First-principles data

Compound, Case, Method, Remark, 0 K thermochemical threshold energy [eV]
gas-phase electron-impact dissociative ionization SeBr3 + e⁻ → Br⁺ + SeBr2 + 2e⁻, -, r2SCAN-D4//ωB97X-D3(BJ), not checked against measurements, 12.94
gas-phase ion-pair formation e⁻ + ZrCl4(thf) → ZrCl3(thf)⁺ + Cl⁻ + e⁻, thf: tetrahydrofuran, B2GP-PLYP-D3(BJ)//ωB97X-D3(BJ), not checked against measurements, 6.96
gas-phase dissociative ionization e⁻ + AlMe2(OtBu) → AlMe(OtBu) + CH3⁺ + 2 e⁻, -, ωB97M-V//ωB97X-D3(BJ), not checked against measurements, 13.37
gas-phase dissociative ionization e⁻ + Si(NMe2)(OMe)2 → Si(NMe2)(OMe)⁺ + OCH3 + 2 e⁻, -, B2GP-PLYP-D3(BJ)//ωB97X-D3(BJ), not checked against measurements, 10.71
gas-phase ion-pair process e⁻ + (CF3)2CO → CF3CO⁺ + CF3⁻ + e⁻, parent molecule: hexafluoroacetone, CCSD(T)//ωB97X-D3(BJ), not checked against measurements, 10.32
the gas-phase dissociative electron attachment e⁻ + RhO2 → RhO⁻ + O, -, PBE0-D3(BJ)//ωB97X-D3(BJ), not checked against measurements, 2.61
the gas-phase dissociative electron attachment e⁻ + Bi(NMe2)2 → Bi(NMe2)⁻ + NMe2, -, B2GP-PLYP-D3(BJ)//ωB97X-D3(BJ), not checked against measurements, 0.45
dissociation of an isolated SnH2Br2 molecule into SnHBr2 and H⁻ upon capture of a free electron, -, PBE0-D3(BJ)//ωB97X-D3(BJ), not checked against measurements, 2.26
Ru⁺ + CO + 2e⁻ product channel in the electron ionization of gas-phase Ru(CO), -, PBE0-D3(BJ)//ωB97X-D3(BJ), not checked against measurements; an atom's spin-orbit lowering may be too small, 9.43
gas-phase dissociative electron attachment e⁻ + Htriaz → CH3CHNNNHCH(CH3)2⁻ + CH3, "parent molecule: 1,3-diisopropyltriazene", B2GP-PLYP-D3(BJ)//ωB97X-D3(BJ), not checked against measurements, 2.24
dissociation of an isolated GeHFCl molecule into GeFCl and H⁻ upon capture of a free electron, -, PBE0-D3(BJ)//ωB97X-D3(BJ), not checked against measurements, 0.59
dissociation of an isolated MnOCl2 molecule into MnCl2 and O⁻ upon capture of a free electron, -, CCSD(T)//ωB97X-D3(BJ), not checked against measurements; some of this molecule's thresholds have a large triples correction; spin-contaminated, 1.00
gas-phase ion-pair formation e⁻ + SnMe2I → SnMeI⁺ + CH3⁻ + e⁻, -, B2GP-PLYP-D3(BJ)//ωB97X-D3(BJ), not checked against measurements, 9.57
gas-phase ion-pair formation e⁻ + GeCl2(py) → GeCl(py)⁺ + Cl⁻ + e⁻, py: pyridine, B2GP-PLYP-D3(BJ)//ωB97X-D3(BJ), not checked against measurements, 6.30
gas-phase ion-pair formation e⁻ + W(NtBu)2 → W(NtBu)⁻ + NtBu⁺ (rearranged) + e⁻, -, PBE0-D3(BJ)//ωB97X-D3(BJ), not checked against measurements, 10.64
the gas-phase dissociative ionization e⁻ + ZnMe(OEt) → ZnMe⁺ + OEt + 2 e⁻, -, B2GP-PLYP-D3(BJ)//ωB97X-D3(BJ), not checked against measurements; a structure keeps a stray imaginary mode, 10.97
the gas-phase dissociative electron attachment e⁻ + GeMe3(OiPr) → GeMe3 + OiPr⁻, -, PBE0-D3(BJ)//ωB97X-D3(BJ), not checked against measurements, 2.24
gas-phase ion-pair dissociation e⁻ + MoCl(CO)2 → Mo(CO)2⁺ + Cl⁻ + e⁻, -, r2SCAN-D4//ωB97X-D3(BJ), not checked against measurements; a ground state's spin is unsure, 8.07
gas-phase ion-pair dissociation e⁻ + NbO(OH)3 → Nb(OH)3⁺ + O⁻ + e⁻, -, CCSD(T)//ωB97X-D3(BJ), not checked against measurements, 12.87
gas-phase DEA channel SiH2(NiPr2) + e⁻ → SiH2 + NiPr2⁻, -, r2SCAN-D4//ωB97X-D3(BJ), not checked against measurements, 2.37
the gas-phase dissociative ionization e⁻ + Ru(EtCp)(dmpd) → Ru(dmpd)⁺ + EtCp + 2 e⁻, "dmpd: 2,4-dimethylpentadienyl", ωB97M-V//ωB97X-D3(BJ), not checked against measurements, 10.98
the gas-phase dissociative ionization e⁻ + GaCl3(SMe2) → GaCl3 + Me2S⁺ + 2 e⁻, -, PBE0-D3(BJ)//ωB97X-D3(BJ), not checked against measurements, 9.64
gas-phase dissociative ionization e⁻ + Mo(PhEt)2 → Mo(PhEt)⁺ + PhEt + 2 e⁻, PhEt: ethylbenzene, B2GP-PLYP-D3(BJ)//ωB97X-D3(BJ), not checked against measurements, 9.78
gas-phase ion-pair formation e⁻ + LaCl3(SMe2) → LaCl3⁻ + Me2S⁺ + e⁻, -, PBE0-D3(BJ)//ωB97X-D3(BJ), not checked against measurements, 8.09